Formula, System, Method, Remark, Ground-state QTAIM charge of Ti [e], Spread of the Ti 2p3/2 initial-state shifts across like atoms (highest minus lowest) [eV]
anatase TiO2(001) hydroxylated to 4.7 terminal OH groups/nm², "surface Ti atom (bonded to 5 O, and to Cl of the adsorbate; 1.6 Å below the adsorbate-free surface's top heavy atom; one of 3 alike) beside intact adsorbed ZrCl4, coverage 0.78 per nm²", r2SCAN on r2SCAN+rVV10 geometries, the real surface's full reconstruction is left out, 2.29, 0.12